crystal	symmetry	method	remark	highest zone-center phonon [cm⁻¹]
HgZnSeTe	R3m	SevenNet-0 (machine-learned potential)	without LO-TO splitting	176